Computed values

1. clean W(110), reaction MoOCl4 → MoOCl3* + Cl* at a full inhibitor layer of pyridine (bound by pyridine → C5H4N* + ½ H2; 4.7 per nm²), 1.48 nm² supercell, gas pressure 10 Pa: transition-state theory on rev-vdW-DF2//r2SCAN+rVV10 (remark: not checked against measurements; each molecule is taken to wait as the bound ion; the adsorbed precursor is ionized, so this holds only at about one per cell; the inhibitors move aside, over an unknown barrier; with estimated vibrations) log10 of the gross forward rate per site in s⁻¹ at 400 °C, not corrected for the reverse reaction 3.5
2. clean Ru(0001), reaction HfI4 → HfI3* + I* at a full inhibitor layer of acetylacetone (enol) (bound by Hacac → C5H7O2* + ½ H2; 2.5 per nm²), 1.57 nm² supercell, gas pressure 10 Pa: transition-state theory on r2SCAN+rVV10 (remark: not checked against measurements; from a constrained structure, not a true saddle; the inhibitors move aside, over an unknown barrier; with estimated vibrations) log10 of the gross forward rate per site in s⁻¹ at 250 °C, not corrected for the reverse reaction 3.9
3. bare C54 TiSi2(001) surface, reaction MoO2Cl2 → MoOCl2* + O* at a full inhibitor layer of butanal (bound by butanal → C4H7O* + H*; 3.8 per nm²), 1.57 nm² supercell, gas pressure 10 Pa: transition-state theory on r2SCAN+rVV10 (remark: not checked against measurements; other bonds change too; the inhibitors move aside, over an unknown barrier; the slab has a lower form; with estimated vibrations) log10 of the gross forward rate per site in s⁻¹ at 400 °C, not corrected for the reverse reaction 4.2
4. amorphous HfO2 with 6.7 OH per nm², reaction PhPO3H2 → C6H6O3P* + H* (by O-H scission; PhPO3H2 = phenylphosphonic acid), 1.19 nm² cell, gas at 10 Pa: transition-state theory on optB88-vdW//r2SCAN+rVV10 (remark: r2SCAN+rVV10 missed its lab check on sticking probabilities; no saddle was found; one patch of a glass that a learned potential made) log10 of the gross forward rate per site in s⁻¹ at 250 °C, not corrected for the reverse reaction 4.3
5. clean TiN (100) facet, reaction MoF6 → MoF5* + F* at a full inhibitor layer of pyridine (bound by pyridine → C5H4N* + ½ H2; 4.5 per nm²), less one molecule per cell,, 1.78 nm² supercell, gas pressure 10 Pa: transition-state theory on r2SCAN+rVV10 (remark: not checked against measurements; from a constrained structure, not a true saddle; its electronic state is in doubt; the adsorbed precursor is ionized, so this holds only at about one per cell; the rate leaves out the wait in a deeper state, so may be far too fast; the top may be a constrained point on the way into the layer; with estimated vibrations) log10 of the gross forward rate per site in s⁻¹ at 400 °C, not corrected for the reverse reaction 4.1
6. amorphous InGaZnO4 film surface with an areal OH density of 6.9/nm², reaction MoO2Cl2 → MoO2Cl* + Cl*, 1.16 nm² supercell, gas pressure 10 Pa: transition-state theory on rev-vdW-DF2//r2SCAN+rVV10 (remark: this method missed its lab check on sticking probabilities; no saddle was found; one patch of a glass that a learned potential made; the adsorbed molecule has a nearly broken bond; the slab has a lower form) log10 of the gross forward rate per site in s⁻¹ at 250 °C, not corrected for the reverse reaction 4.2
7. clean Co(0001), reaction [C4H9S]* + MoO2Cl2 → Cl* + [C4H9S]MoO2Cl* at a full inhibitor layer of butanethiol (bound by BuSH → C4H9S* + ½ H2; 6.1 per nm²), less one molecule per cell,, 1.47 nm² supercell, gas pressure 10 Pa: transition-state theory on r2SCAN+rVV10 (remark: not checked against measurements; a higher saddle may lie on the way; no saddle was found; the products lie above the transition state; with estimated vibrations) log10 of the gross forward rate per site in s⁻¹ at 400 °C, not corrected for the reverse reaction 4.2
8. hydroxylated m-ZrO2(-111) with 4.5 bridging OH/nm², reaction butanal → C4H8O* (in which its C bonds to the surface's O), 1.33 nm² supercell, gas pressure 10 Pa: transition-state theory on rev-vdW-DF2//r2SCAN+rVV10 (remark: this method missed its lab check on sticking probabilities; a higher saddle may lie on the way; includes a rearrangement of the surface; no saddle was found) log10 of the gross forward rate per site in s⁻¹ at 250 °C, not corrected for the reverse reaction 4.4
9. amorphous Al2O3 film surface with an areal OH density of 7.2/nm², reaction PCl3 → PCl2(HO)* + Cl* (in which its P-Cl bond parts, with what it took from the surface in brackets), 1.11 nm² supercell, gas pressure 10 Pa: transition-state theory on rev-vdW-DF2//r2SCAN+rVV10 (remark: this method missed its lab check on sticking probabilities; includes a surface proton's move; no saddle was found; one patch of a glass that a learned potential made; the slab has a lower form) log10 of the gross forward rate per site in s⁻¹ at 250 °C, not corrected for the reverse reaction 4.3
10. clean Mo(110), reaction MoCl5 → MoCl4* + Cl* at a full inhibitor layer of imidazole (bound by imidazole → C3H3N2* + ½ H2; 5.9 per nm²), less one molecule per cell,, 1.54 nm² supercell, gas pressure 10 Pa: transition-state theory on rev-vdW-DF2//r2SCAN+rVV10 (remark: not checked against measurements; each molecule is taken to wait as the bound ion; the adsorbed precursor is ionized, so this holds only at about one per cell; with estimated vibrations) log10 of the gross forward rate per site in s⁻¹ at 400 °C, not corrected for the reverse reaction 4.1